[HSE06] NaCuTiF6 (P312) (remark: doubtful: the cell and its end members may not have kept one structure): energy of mixing ΔE_mix (reference states: Na2TiF6 and Cu2TiF6, both in space group P-31m) = 2.772 meV per atom